Relaxed structures from a DFT study of these cases:
- bis(1-dimethylamino-2-propoxo)nickel adsorbed on amorphous Si3N4 with 4.3 NH2 and 4.3 NH per nm²
- the reaction N-H* + Ni(dmap)2 → N-Ni(dmap)* + Hdmap (Ni(dmap)2 = bis(1-dimethylamino-2-propoxo)nickel) on amorphous Si3N4 with 4.3 NH2 and 4.3 NH per nm²

They can include metastable forms and reference structures, such as a clean host or a free molecule. Learned potentials proposed many of the starting structures, and made any amorphous part.

A slab (C10H80N94NiO2Si62), relaxed in r2SCAN+rVV10 with the first 78 atoms held:
249
Lattice="14.8504 0 0 -0.2059 15.6823 0 0 0 32.5" pbc="T T F"
H 13.02 4.703 6
H 5.492 12.544 6
H 11.577 2.737 6.169
H 2.224 5.796 6.18
H 4.048 10.578 6.169
H 9.546 13.637 6.18
H 4.895 0.087 6.398
H 6.408 2.757 6.418
H 12.217 7.928 6.398
H 13.73 10.598 6.418
H 0.223 4.558 6.589
H 7.545 12.399 6.589
H 4.157 3.87 6.727
H 11.479 11.711 6.727
H 0.017 7.137 6.786
H 7.34 14.978 6.786
Si 12.192 3.86 6.898
Si 4.664 11.701 6.898
H 9.923 7.277 7.009
H 2.395 15.118 7.009
H 13.265 0.943 7.178
H 5.736 8.784 7.178
N 12.342 7.451 7.282
N 4.814 15.292 7.282
H 1.965 1.413 7.474
N 8.97 2.868 7.483
N 0.587 4.529 7.536
Si 2.178 5.07 7.478
H 9.287 9.254 7.474
N 1.441 10.709 7.483
N 7.909 12.37 7.536
Si 9.501 12.911 7.478
N 3.631 4.099 7.553
H 8.647 6.42 7.608
H 5.314 6.986 7.606
N 10.953 11.94 7.553
H 1.118 14.262 7.608
H 12.636 14.827 7.606
Si 7.124 2.7 7.714
N 10.98 4.927 7.706
Si 14.446 10.541 7.714
N 3.452 12.768 7.706
N 5.484 6.014 7.828
N 12.807 13.855 7.828
Si 10.975 6.671 7.867
Si 13.918 7.426 7.882
Si 3.447 14.512 7.867
Si 6.389 15.267 7.882
N 8.33 5.551 8.019
N 0.802 13.392 8.019
N 13.073 3.293 8.276
N 5.545 11.134 8.276
N 2.119 1.667 8.433
Si 9.514 4.366 8.401
N 9.441 9.508 8.433
Si 1.986 12.207 8.401
N 6.909 1.189 8.522
Si 13.011 1.568 8.501
N 14.232 9.03 8.522
Si 5.483 9.41 8.501
Si 4.238 5.205 8.708
Si 11.56 13.046 8.708
Si 14.318 4.451 8.774
Si 6.811 5.541 8.783
N 2.79 6.118 8.84
Si 6.79 12.292 8.774
Si 14.133 13.382 8.783
N 10.112 13.959 8.84
Si 9.845 1.893 8.914
N 6.641 3.792 8.904
Si 2.317 9.734 8.914
N 13.964 11.633 8.904
N 11.346 1.037 8.985
N 3.818 8.878 8.985
N 14.023 6.166 9.137
N 6.495 14.007 9.137
N 10.729 7.092 9.543
N 3.201 14.934 9.543
Si 3.16 1.047 9.633
N 14.383 1.149 9.568
Si 0.952 2.176 9.617
Si 10.461 8.857 9.625
N 6.869 8.951 9.571
Si 8.271 10.005 9.619
N 9.86 3.396 9.788
Si 2.972 7.553 9.785
N 2.34 11.227 9.78
Si 10.206 15.388 9.836
N 9.015 0.718 9.878
N 1.544 8.526 9.944
N 4.619 1.769 10.041
N 0.461 3.785 10.022
N 11.951 9.506 9.999
Si 12.882 10.913 10.04
N 7.759 11.609 9.997
Si 5.549 3.207 10.108
Si 7.377 1.163 10.237
Si 14.727 8.884 10.211
N 4.512 4.583 10.289
N 12.008 12.352 10.342
N 13.754 14.198 10.319
N 6.434 6.303 10.4
N 2.105 1.804 10.824
Si 13.782 6.291 10.828
N 9.457 9.664 10.812
Si 6.31 14.221 10.82
Si 7.085 7.794 10.942
Si 14.319 15.68 10.905
Si 10.971 6.211 11.122
N 14.156 10.288 11.066
Si 3.527 14.125 11.108
N 6.376 0.148 11.243
N 6.748 2.574 11.187
N 3.975 7.411 11.206
N 13.701 7.912 11.249
N 12.482 5.279 11.256
Si 4.973 5.935 11.265
N 5.024 13.213 11.306
Si 2.715 11.256 11.426
N 10.834 15.18 11.447
Si 10.153 3.357 11.461
Si 13.056 13.173 11.508
Si 4.97 1.07 11.642
Si 12.262 8.808 11.601
Si 8.057 12.189 11.601
N 7.763 13.832 11.565
N 0.893 15.078 11.648
Si 0.687 4.253 11.698
N 0.336 5.884 11.689
N 8.458 7.191 11.746
N 2.475 12.926 11.74
N 11.702 2.599 11.799
N 9.942 5.027 11.847
N 4.266 10.535 11.767
N 11.1 7.639 12.142
Si 4.581 8.84 12.161
Si 10.046 10.484 12.241
N 9.664 12.152 12.202
N 3.558 15.543 12.16
N 13.675 0.677 12.268
Si 11.928 0.901 12.256
Si 2.613 2.463 12.333
N 6.297 8.618 12.28
N 9.104 2.424 12.427
Si 12.704 3.913 12.372
Si 5.262 11.852 12.401
N 14.496 12.528 12.37
Si 1.008 13.539 12.411
H 7.917 14.316 12.444
N 2.222 4.102 12.501
N 1.621 10.496 12.507
Si -0.042 10.849 12.517
Si 10.446 13.739 12.528
N 14.359 3.362 12.605
H 0.248 6.287 12.614
N 11.706 10.164 12.552
N 6.923 11.34 12.611
N 4.298 2.283 12.722
Si 7.52 2.979 12.727
H 4.736 3.201 12.677
Si 8.538 5.678 12.698
H 1.91 6.852 12.746
N 4.765 5.429 12.902
Si 9.517 7.927 12.894
N 12.097 13.488 12.895
Si 1.934 15.674 12.885
N 7.345 4.599 13.079
H 9.576 1.911 13.166
H 5.705 5.06 13.231
Si 7.258 9.754 13.247
H 2.016 9.861 13.189
Si 14.652 1.775 13.268
N 9.015 9.546 13.331
N 1.573 1.537 13.382
Si 3.171 5.173 13.479
H 12.109 10.345 13.465
N 2.194 6.555 13.678
H 12.421 13.004 13.719
N 3.94 8.74 13.792
N 9.486 14.265 13.844
N 11.343 0.872 13.898
H 7.29 0.978 13.893
N 12.228 4.504 13.926
N 1.508 14.335 13.899
N 7.003 1.941 14.034
H 11.301 4.91 13.959
N 9.141 6.69 14.019
H 2.677 7.38 14.034
N 14.141 10.21 13.995
N 4.785 12.362 13.978
H 14.253 9.211 14.13
H 3.835 12.684 14.092
H 9.5 15.207 14.202
H 6.017 1.919 14.252
H 4.42 7.993 14.289
H 4.205 9.59 14.282
H 11.602 0.041 14.417
H 11.684 1.673 14.417
H 8.928 13.611 14.366
H 2.123 13.916 14.581
H 12.36 3.865 14.7
H 0.322 5.649 14.681
H 5.07 11.767 14.745
H 3.952 1.812 14.822
H 5.344 3.852 14.767
H 9.69 6.375 14.803
H 14.474 10.68 14.827
N 14.064 1.683 14.893
N 6.6 9.697 14.858
H 5.687 6.255 15.031
H 13.707 0.765 15.129
O 3.426 4.589 15.105
H 6.581 8.752 15.228
H 14.34 4.246 15.364
H 7.166 10.246 15.498
H 14.788 1.911 15.577
C 4.804 4.356 15.565
C 14.703 5.246 15.573
H 2.886 0.815 15.821
C 3.791 1.421 15.824
C 5.507 5.65 15.917
H 13.866 5.885 15.873
H 1.896 6.857 15.889
H 4.651 0.811 16.127
H 6.486 5.42 16.346
Ni 2.154 3.768 16.383
N 0.869 5.194 16.647
H 4.918 6.208 16.651
N 3.603 2.525 16.783
C 4.745 3.464 16.794
C 1.476 6.524 16.831
H 5.691 2.913 16.878
H 13.859 3.192 17.18
H 0.705 7.234 17.154
O 1.013 2.699 17.267
H 2.251 6.466 17.596
H 4.628 4.084 17.687
C 14.737 3.325 17.834
C 0.224 4.791 17.93
H 2.638 1.252 18.143
C 3.478 1.938 18.133
H 14.209 5.44 18.121
H 4.407 1.411 18.379
H 0.962 4.936 18.725
H 3.293 2.725 18.862
H 14.241 1.644 19.073
C 14.423 2.713 19.187
H 13.532 3.165 19.631
H 0.416 2.846 19.869

A slab (C10H80N94NiO2Si62), relaxed in r2SCAN+rVV10 with the first 78 atoms held:
249
Lattice="14.8504 0 0 -0.2059 15.6823 0 0 0 32.5" pbc="T T F"
H 13.02 4.703 6
H 5.492 12.544 6
H 11.577 2.737 6.169
H 2.224 5.796 6.18
H 4.048 10.578 6.169
H 9.546 13.637 6.18
H 4.895 0.087 6.398
H 6.408 2.757 6.418
H 12.217 7.928 6.398
H 13.73 10.598 6.418
H 0.223 4.558 6.589
H 7.545 12.399 6.589
H 4.157 3.87 6.727
H 11.479 11.711 6.727
H 0.017 7.137 6.786
H 7.34 14.978 6.786
Si 12.192 3.86 6.898
Si 4.664 11.701 6.898
H 9.923 7.277 7.009
H 2.395 15.118 7.009
H 13.265 0.943 7.178
H 5.736 8.784 7.178
N 12.342 7.451 7.282
N 4.814 15.292 7.282
H 1.965 1.413 7.474
N 8.97 2.868 7.483
N 0.587 4.529 7.536
Si 2.178 5.07 7.478
H 9.287 9.254 7.474
N 1.441 10.709 7.483
N 7.909 12.37 7.536
Si 9.501 12.911 7.478
N 3.631 4.099 7.553
H 8.647 6.42 7.608
H 5.314 6.986 7.606
N 10.953 11.94 7.553
H 1.118 14.262 7.608
H 12.636 14.827 7.606
Si 7.124 2.7 7.714
N 10.98 4.927 7.706
Si 14.446 10.541 7.714
N 3.452 12.768 7.706
N 5.484 6.014 7.828
N 12.807 13.855 7.828
Si 10.975 6.671 7.867
Si 13.918 7.426 7.882
Si 3.447 14.512 7.867
Si 6.389 15.267 7.882
N 8.33 5.551 8.019
N 0.802 13.392 8.019
N 13.073 3.293 8.276
N 5.545 11.134 8.276
N 2.119 1.667 8.433
Si 9.514 4.366 8.401
N 9.441 9.508 8.433
Si 1.986 12.207 8.401
N 6.909 1.189 8.522
Si 13.011 1.568 8.501
N 14.232 9.03 8.522
Si 5.483 9.41 8.501
Si 4.238 5.205 8.708
Si 11.56 13.046 8.708
Si 14.318 4.451 8.774
Si 6.811 5.541 8.783
N 2.79 6.118 8.84
Si 6.79 12.292 8.774
Si 14.133 13.382 8.783
N 10.112 13.959 8.84
Si 9.845 1.893 8.914
N 6.641 3.792 8.904
Si 2.317 9.734 8.914
N 13.964 11.633 8.904
N 11.346 1.037 8.985
N 3.818 8.878 8.985
N 14.023 6.166 9.137
N 6.495 14.007 9.137
N 10.729 7.092 9.543
N 3.201 14.934 9.543
Si 3.14 1.026 9.627
N 14.385 1.17 9.563
Si 0.963 2.194 9.616
Si 10.461 8.868 9.627
N 6.86 9.008 9.56
Si 8.284 10.035 9.616
N 9.862 3.39 9.789
Si 2.903 7.546 9.838
N 2.328 11.232 9.784
Si 10.225 15.386 9.84
N 9.028 0.709 9.892
N 1.501 8.549 9.891
N 4.625 1.684 9.996
Si 5.541 3.097 10.037
N 0.452 3.792 9.995
N 11.946 9.524 9.998
Si 12.865 10.937 10.039
N 7.767 11.631 9.999
Si 7.382 1.083 10.216
Si 14.706 8.927 10.215
N 4.678 4.535 10.345
N 6.422 6.386 10.315
N 11.999 12.374 10.344
N 13.736 14.226 10.318
N 2.153 1.869 10.807
Si 13.8 6.347 10.822
N 9.472 9.708 10.807
Si 6.272 14.181 10.825
Si 14.51 0.031 10.896
Si 6.985 7.874 10.897
N 6.781 2.48 11.1
Si 11.022 6.26 11.098
N 14.116 10.328 11.09
Si 3.498 14.1 11.1
N 6.36 0.11 11.254
N 12.509 5.328 11.268
N 13.682 7.956 11.255
N 4.984 13.168 11.285
Si 2.66 11.257 11.443
Si 10.186 3.415 11.453
Si 5.723 5.371 11.51
N 3.521 7.369 11.457
Si 13.043 13.207 11.515
N 10.838 15.21 11.462
Si 4.932 1.018 11.613
Si 0.706 4.346 11.617
N 0.397 5.981 11.588
N 8.427 7.312 11.618
Si 12.249 8.854 11.614
Si 8.021 12.176 11.626
N 7.715 13.812 11.597
N 0.9 15.149 11.598
N 2.428 12.934 11.748
N 11.71 2.661 11.843
N 9.953 5.095 11.755
N 4.189 10.497 11.791
N 11.078 7.671 12.142
N 3.552 15.516 12.137
N 2.309 4.334 12.244
N 9.628 12.17 12.242
N 13.694 0.744 12.272
Si 11.939 0.943 12.286
Si 2.691 2.667 12.261
N 6.159 8.584 12.266
Si 4.41 8.797 12.266
Si 10.016 10.505 12.259
Si 12.736 3.989 12.396
N 7.167 4.755 12.372
Si 8.521 5.785 12.424
Si 5.199 11.809 12.403
N 14.489 12.595 12.387
Si 0.999 13.626 12.419
N 9.084 2.653 12.519
Si 7.447 3.072 12.54
Si 3.108 5.929 12.542
H 0.535 6.47 12.466
N 1.561 10.494 12.511
Si -0.077 10.908 12.537
Si 10.423 13.763 12.543
H 7.858 14.302 12.475
N 4.334 2.33 12.594
N 14.398 3.472 12.571
N 11.666 10.181 12.58
N 6.87 11.297 12.59
Si 2.14 0.12 12.819
Si 9.468 7.959 12.842
N 4.758 5.661 12.899
N 12.074 13.498 12.9
Si 14.686 1.894 13.223
H 9.497 2.065 13.235
Si 7.171 9.712 13.232
H 1.977 9.907 13.226
N 1.613 1.702 13.307
N 8.95 9.544 13.317
H 4.822 2.646 13.425
H 12.119 10.434 13.452
H 5.094 5.188 13.725
H 12.402 13.018 13.726
N 2.15 6.491 13.841
N 9.451 14.316 13.839
N 11.344 0.905 13.921
N 12.305 4.603 13.949
N 9.001 6.639 13.879
N 3.797 8.815 13.898
N 1.489 14.488 13.862
N 6.739 2.516 14.032
H 11.411 5.071 14.012
N 14.074 10.312 14.016
N 4.689 12.242 13.977
H 6.799 1.521 14.219
H 2.196 7.44 14.178
H 14.158 9.316 14.182
H 4.103 13.034 14.195
H 9.512 15.252 14.208
H 11.6 0.05 14.406
H 11.806 1.65 14.438
H 1.614 5.853 14.404
H 4.128 9.654 14.369
H 8.96 13.657 14.42
H 4.079 8.02 14.459
H 9.563 6.26 14.626
H 2.111 14.151 14.591
H 12.444 3.986 14.738
H 5.505 15.031 14.656
N 14.032 1.909 14.827
H 7.086 3.01 14.845
N 6.56 9.606 14.846
H 14.392 10.8 14.842
H 5.285 12.013 14.755
H 6.341 8.66 15.128
H 1.959 12.03 15.052
H 14.128 1.038 15.342
H 3.922 0.854 15.425
H 14.468 2.631 15.388
H 7.207 9.986 15.527
H -0.056 13.033 15.488
H 13.163 14.695 15.511
H 1.836 1.652 15.697
C 5.834 14.926 15.695
H 6.299 13.945 15.798
H 6.797 0.001 15.922
C 2.07 11.751 16.099
H 1.65 10.748 16.247
H 3.13 11.757 16.339
O 3.697 14.051 16.411
C 4.163 0.706 16.482
C -0.049 12.836 16.564
H 12.152 13.691 16.572
C 12.921 14.47 16.555
C 4.649 15.047 16.644
H 4.758 1.563 16.83
C 1.987 1.732 16.772
H 14.269 11.894 16.774
Ni 2.004 14.54 16.947
H 2.446 2.701 17.008
N 1.374 12.719 16.962
H 12.511 15.366 17.025
N 2.873 0.646 17.218
H 1.033 1.628 17.284
C 14.189 14.033 17.281
O 0.279 15.062 17.31
H 5.046 14.974 17.677
H 13.904 13.729 18.308
C 1.502 12.274 18.364
H 1.048 11.282 18.487
H 2.561 12.221 18.614
C 3.08 0.77 18.675
H 3.522 1.748 18.91
H 1.012 12.986 19.024
H 3.535 15.664 19.028
H 2.113 0.677 19.165

A slab (C5H67N93NiOSi62), relaxed in r2SCAN+rVV10 with the first 78 atoms held:
229
Lattice="14.8504 0 0 -0.2059 15.6823 0 0 0 32.5" pbc="T T F"
H 13.02 4.703 6
H 5.492 12.544 6
H 11.577 2.737 6.169
H 2.224 5.796 6.18
H 4.048 10.578 6.169
H 9.546 13.637 6.18
H 4.895 0.087 6.398
H 6.408 2.757 6.418
H 12.217 7.928 6.398
H 13.73 10.598 6.418
H 0.223 4.558 6.589
H 7.545 12.399 6.589
H 4.157 3.87 6.727
H 11.479 11.711 6.727
H 0.017 7.137 6.786
H 7.34 14.978 6.786
Si 12.192 3.86 6.898
Si 4.664 11.701 6.898
H 9.923 7.277 7.009
H 2.395 15.118 7.009
H 13.265 0.943 7.178
H 5.736 8.784 7.178
N 12.342 7.451 7.282
N 4.814 15.292 7.282
H 1.965 1.413 7.474
N 8.97 2.868 7.483
N 0.587 4.529 7.536
Si 2.178 5.07 7.478
H 9.287 9.254 7.474
N 1.441 10.709 7.483
N 7.909 12.37 7.536
Si 9.501 12.911 7.478
N 3.631 4.099 7.553
H 8.647 6.42 7.608
H 5.314 6.986 7.606
N 10.953 11.94 7.553
H 1.118 14.262 7.608
H 12.636 14.827 7.606
Si 7.124 2.7 7.714
N 10.98 4.927 7.706
Si 14.446 10.541 7.714
N 3.452 12.768 7.706
N 5.484 6.014 7.828
N 12.807 13.855 7.828
Si 10.975 6.671 7.867
Si 13.918 7.426 7.882
Si 3.447 14.512 7.867
Si 6.389 15.267 7.882
N 8.33 5.551 8.019
N 0.802 13.392 8.019
N 13.073 3.293 8.276
N 5.545 11.134 8.276
N 2.119 1.667 8.433
Si 9.514 4.366 8.401
N 9.441 9.508 8.433
Si 1.986 12.207 8.401
N 6.909 1.189 8.522
Si 13.011 1.568 8.501
N 14.232 9.03 8.522
Si 5.483 9.41 8.501
Si 4.238 5.205 8.708
Si 11.56 13.046 8.708
Si 14.318 4.451 8.774
Si 6.811 5.541 8.783
N 2.79 6.118 8.84
Si 6.79 12.292 8.774
Si 14.133 13.382 8.783
N 10.112 13.959 8.84
Si 9.845 1.893 8.914
N 6.641 3.792 8.904
Si 2.317 9.734 8.914
N 13.964 11.633 8.904
N 11.346 1.037 8.985
N 3.818 8.878 8.985
N 14.023 6.166 9.137
N 6.495 14.007 9.137
N 10.729 7.092 9.543
N 3.201 14.934 9.543
Si 3.138 1.025 9.628
N 14.386 1.167 9.563
Si 0.961 2.191 9.617
Si 10.462 8.869 9.632
N 6.86 9.007 9.558
Si 8.283 10.033 9.614
N 9.862 3.391 9.788
Si 2.903 7.546 9.838
N 2.336 11.232 9.786
Si 10.226 15.388 9.836
N 9.028 0.708 9.891
N 1.5 8.547 9.886
N 4.621 1.684 10
Si 5.543 3.095 10.039
N 0.449 3.79 9.996
N 11.941 9.531 10.019
Si 12.873 10.936 10.042
N 7.767 11.629 9.995
Si 7.381 1.083 10.216
Si 14.707 8.93 10.218
N 4.679 4.534 10.344
N 6.423 6.385 10.316
N 11.999 12.371 10.34
N 13.732 14.226 10.32
N 2.145 1.86 10.811
Si 13.8 6.347 10.822
N 9.466 9.708 10.807
Si 6.265 14.183 10.821
Si 14.506 0.029 10.9
Si 6.988 7.874 10.896
N 6.789 2.482 11.095
Si 11.026 6.263 11.103
N 14.127 10.331 11.083
Si 3.49 14.094 11.101
N 6.355 0.111 11.254
N 12.511 5.327 11.27
N 13.683 7.955 11.255
N 4.977 13.163 11.271
Si 10.186 3.42 11.45
Si 2.651 11.248 11.449
Si 5.723 5.369 11.51
N 3.52 7.367 11.458
Si 13.033 13.207 11.517
N 10.843 15.22 11.457
Si 4.924 1.01 11.615
Si 0.707 4.341 11.618
N 0.397 5.976 11.59
N 8.429 7.311 11.618
Si 12.256 8.858 11.63
Si 8.025 12.18 11.616
N 7.711 13.814 11.585
N 0.884 15.143 11.63
N 11.712 2.667 11.834
N 9.956 5.097 11.761
N 4.182 10.501 11.832
N 2.422 12.929 11.763
N 11.08 7.672 12.149
N 3.543 15.508 12.14
N 2.309 4.326 12.241
N 9.627 12.173 12.233
N 13.684 0.747 12.269
Si 11.935 0.952 12.272
Si 2.689 2.658 12.264
N 6.165 8.589 12.263
Si 4.412 8.786 12.275
Si 10.02 10.509 12.255
Si 12.741 3.987 12.397
N 7.167 4.754 12.376
Si 8.521 5.786 12.427
Si 5.209 11.818 12.397
N 14.476 12.583 12.376
Si 0.982 13.61 12.426
N 9.086 2.654 12.515
Si 7.448 3.07 12.538
Si 3.106 5.921 12.542
H 0.528 6.469 12.466
N 1.555 10.467 12.501
Si 10.419 13.767 12.528
H 7.857 14.308 12.458
N 4.337 2.329 12.588
N 14.403 3.464 12.579
N 11.679 10.19 12.595
Si -0.086 10.891 12.557
N 6.874 11.306 12.583
Si 2.141 0.109 12.839
Si 9.469 7.961 12.842
N 4.757 5.659 12.898
N 12.061 13.499 12.909
Si 14.694 1.882 13.22
H 9.501 2.068 13.231
Si 7.174 9.722 13.223
N 1.617 1.694 13.319
N 8.951 9.548 13.316
H 1.978 9.943 13.259
H 4.802 2.604 13.446
H 11.914 10.313 13.575
H 12.277 12.818 13.637
H 5.088 5.18 13.722
N 9.437 14.339 13.81
N 11.324 0.93 13.906
N 2.158 6.467 13.855
N 8.997 6.643 13.881
N 3.817 8.759 13.91
N 1.489 14.463 13.887
N 6.747 2.502 14.028
N 12.322 4.58 13.959
N 4.787 12.392 13.968
H 11.411 5.001 14.073
N 14.213 10.309 14.086
H 3.837 12.714 14.095
H 9.446 15.295 14.129
H 6.827 1.509 14.217
H 2.141 7.424 14.169
H 14.234 9.301 14.228
H 11.546 0.078 14.41
H 11.739 1.698 14.425
H 1.564 5.834 14.364
H 4.046 7.91 14.416
H 4.228 9.529 14.428
H 8.871 13.707 14.352
H 9.565 6.266 14.625
H 2.14 14.067 14.552
H 12.569 4.002 14.75
H 5.073 11.799 14.737
N 14.048 1.819 14.832
H 7.066 3.008 14.844
N 6.54 9.643 14.837
H 6.378 8.691 15.145
H 13.873 0.874 15.15
Ni 13.518 11.37 15.303
O 11.734 11.485 15.281
H 12.936 14.187 15.374
H 14.666 2.26 15.504
H 7.167 10.074 15.507
H 9.195 11.692 15.727
H 11.01 13.372 15.71
H -0.184 14.059 15.651
C 13.692 14.004 16.137
C 11.158 12.391 16.191
C 9.799 11.869 16.62
N 13.494 12.661 16.727
H 13.622 14.767 16.925
H 9.905 10.918 17.145
H 0.668 12.474 17.233
C 12.14 12.535 17.336
H 9.28 12.585 17.263
C 14.546 12.405 17.72
H 12.139 11.616 17.928
H 11.938 13.392 17.994
H 14.42 11.404 18.13
H 14.497 13.142 18.532

A slab (C5H67N93NiOSi62), relaxed in r2SCAN+rVV10 with the first 78 atoms held:
229
Lattice="14.8504 0 0 -0.2059 15.6823 0 0 0 32.5" pbc="T T F"
H 13.02 4.703 6
H 5.492 12.544 6
H 11.577 2.737 6.169
H 2.224 5.796 6.18
H 4.048 10.578 6.169
H 9.546 13.637 6.18
H 4.895 0.087 6.398
H 6.408 2.757 6.418
H 12.217 7.928 6.398
H 13.73 10.598 6.418
H 0.223 4.558 6.589
H 7.545 12.399 6.589
H 4.157 3.87 6.727
H 11.479 11.711 6.727
H 0.017 7.137 6.786
H 7.34 14.978 6.786
Si 12.192 3.86 6.898
Si 4.664 11.701 6.898
H 9.923 7.277 7.009
H 2.395 15.118 7.009
H 13.265 0.943 7.178
H 5.736 8.784 7.178
N 12.342 7.451 7.282
N 4.814 15.292 7.282
H 1.965 1.413 7.474
N 8.97 2.868 7.483
N 0.587 4.529 7.536
Si 2.178 5.07 7.478
H 9.287 9.254 7.474
N 1.441 10.709 7.483
N 7.909 12.37 7.536
Si 9.501 12.911 7.478
N 3.631 4.099 7.553
H 8.647 6.42 7.608
H 5.314 6.986 7.606
N 10.953 11.94 7.553
H 1.118 14.262 7.608
H 12.636 14.827 7.606
Si 7.124 2.7 7.714
N 10.98 4.927 7.706
Si 14.446 10.541 7.714
N 3.452 12.768 7.706
N 5.484 6.014 7.828
N 12.807 13.855 7.828
Si 10.975 6.671 7.867
Si 13.918 7.426 7.882
Si 3.447 14.512 7.867
Si 6.389 15.267 7.882
N 8.33 5.551 8.019
N 0.802 13.392 8.019
N 13.073 3.293 8.276
N 5.545 11.134 8.276
N 2.119 1.667 8.433
Si 9.514 4.366 8.401
N 9.441 9.508 8.433
Si 1.986 12.207 8.401
N 6.909 1.189 8.522
Si 13.011 1.568 8.501
N 14.232 9.03 8.522
Si 5.483 9.41 8.501
Si 4.238 5.205 8.708
Si 11.56 13.046 8.708
Si 14.318 4.451 8.774
Si 6.811 5.541 8.783
N 2.79 6.118 8.84
Si 6.79 12.292 8.774
Si 14.133 13.382 8.783
N 10.112 13.959 8.84
Si 9.845 1.893 8.914
N 6.641 3.792 8.904
Si 2.317 9.734 8.914
N 13.964 11.633 8.904
N 11.346 1.037 8.985
N 3.818 8.878 8.985
N 14.023 6.166 9.137
N 6.495 14.007 9.137
N 10.729 7.092 9.543
N 3.201 14.934 9.543
Si 3.138 1.025 9.628
N 14.386 1.165 9.563
Si 0.961 2.19 9.617
Si 10.462 8.869 9.632
N 6.86 9.007 9.558
Si 8.283 10.033 9.614
N 9.862 3.391 9.788
Si 2.903 7.546 9.838
N 2.338 11.233 9.785
Si 10.226 15.388 9.836
N 9.027 0.708 9.89
N 1.5 8.547 9.885
N 4.621 1.684 10
Si 5.543 3.095 10.039
N 0.449 3.789 9.996
N 11.942 9.531 10.02
Si 12.873 10.936 10.043
N 7.767 11.629 9.995
Si 7.381 1.083 10.216
Si 14.708 8.93 10.218
N 4.679 4.534 10.344
N 6.423 6.386 10.316
N 11.999 12.37 10.341
N 13.735 14.223 10.322
N 2.144 1.859 10.811
Si 13.8 6.348 10.822
N 9.467 9.708 10.808
Si 6.265 14.183 10.821
Si 14.505 0.027 10.901
Si 6.988 7.874 10.896
N 6.789 2.482 11.095
Si 11.026 6.263 11.103
N 14.129 10.332 11.083
Si 3.49 14.094 11.101
N 6.355 0.111 11.254
N 12.511 5.328 11.27
N 13.683 7.956 11.255
N 4.977 13.163 11.271
Si 10.186 3.42 11.45
Si 2.652 11.248 11.447
Si 5.723 5.37 11.51
N 3.52 7.367 11.458
Si 13.034 13.204 11.519
N 10.842 15.221 11.456
Si 4.923 1.01 11.615
Si 0.707 4.341 11.617
N 0.397 5.976 11.59
N 8.429 7.311 11.618
Si 12.256 8.858 11.63
Si 8.024 12.181 11.616
N 7.711 13.814 11.585
N 0.883 15.142 11.633
N 11.712 2.668 11.834
N 9.956 5.097 11.761
N 4.184 10.501 11.83
N 2.422 12.928 11.763
N 11.08 7.672 12.149
N 3.543 15.508 12.14
N 2.309 4.325 12.241
N 9.627 12.174 12.232
N 13.684 0.747 12.27
Si 11.934 0.952 12.272
Si 2.689 2.658 12.264
N 6.165 8.589 12.264
Si 4.412 8.787 12.275
Si 10.019 10.51 12.257
Si 12.741 3.988 12.397
N 7.167 4.754 12.376
Si 8.521 5.786 12.426
Si 5.209 11.818 12.396
N 14.475 12.581 12.385
Si 0.982 13.608 12.429
N 9.086 2.654 12.515
Si 7.448 3.07 12.538
Si 3.105 5.921 12.542
H 0.528 6.468 12.466
N 1.559 10.463 12.496
Si 10.418 13.768 12.527
H 7.854 14.307 12.459
N 4.336 2.329 12.588
N 14.403 3.464 12.578
N 11.678 10.191 12.594
Si -0.083 10.886 12.56
N 6.874 11.307 12.584
Si 2.141 0.108 12.84
Si 9.469 7.962 12.841
N 4.756 5.659 12.898
N 12.06 13.501 12.907
Si 14.693 1.882 13.22
H 9.502 2.069 13.231
Si 7.174 9.722 13.223
N 1.617 1.694 13.32
N 8.95 9.548 13.316
H 1.982 9.941 13.254
H 4.8 2.602 13.448
H 11.921 10.308 13.572
H 12.266 12.822 13.639
H 5.087 5.178 13.722
N 9.438 14.339 13.811
N 11.323 0.931 13.906
N 2.157 6.466 13.854
N 8.997 6.643 13.881
N 3.813 8.76 13.909
N 1.491 14.462 13.89
N 6.747 2.502 14.028
N 12.323 4.581 13.959
N 4.784 12.391 13.967
H 11.413 5.003 14.073
N 14.213 10.303 14.083
H 3.835 12.713 14.094
H 9.442 15.295 14.128
H 6.832 1.511 14.221
H 2.141 7.422 14.169
H 14.264 9.299 14.233
H 11.54 0.079 14.41
H 11.738 1.698 14.426
H 1.565 5.832 14.364
H 4.044 7.912 14.415
H 4.224 9.53 14.427
H 8.873 13.706 14.352
H 9.565 6.266 14.625
H 2.144 14.067 14.553
H 12.569 4.003 14.75
H 5.071 11.799 14.736
N 14.048 1.82 14.832
H 7.063 3.013 14.843
N 6.539 9.644 14.837
H 13.866 0.875 15.148
H 6.378 8.693 15.146
Ni 13.496 11.38 15.296
O 11.701 11.531 15.284
H 12.928 14.204 15.37
H 14.667 2.256 15.505
H 7.165 10.077 15.506
H 14.659 14.091 15.649
H 10.986 13.408 15.743
H 9.168 11.739 15.794
C 13.684 14.032 16.135
C 11.145 12.424 16.216
C 9.795 11.901 16.673
N 13.496 12.692 16.733
H 13.608 14.801 16.917
H 9.912 10.942 17.181
H 0.672 12.52 17.239
H 9.293 12.607 17.34
C 12.146 12.564 17.348
C 14.55 12.449 17.727
H 12.149 11.645 17.939
H 11.948 13.419 18.01
H 14.431 11.45 18.144
H 14.499 13.19 18.534
